| Formula | Case | Theory | Remark | O 1s binding energy (referenced to the vacuum level of the adsorbate-free surface, calibrated to one measured line) [eV] | O 1s BE shift from the substrate signal [eV] |
|---|---|---|---|---|---|
| α-cristobalite SiO2(101) with 4.9 Q³ silanols/nm² | surface O atom (bonded to Si, and to Si of the adsorbate; 0.1 Å above the adsorbate-free surface's top heavy atom) beside the adsorbed product of the step O-SiH2(NEt2)* + NH3 → O-SiH2(NH2)* + HNEt2 (earlier: SiH2(NEt2)2 binds at O-H and loses NEt2 as HNEt2), at a coverage of 0.61/nm² | PBEsol ΔSCF on r²SCAN+rVV10 geometries | its lab check passed, but had no case like this; the product may have lower forms | 538.01 | 0.07 |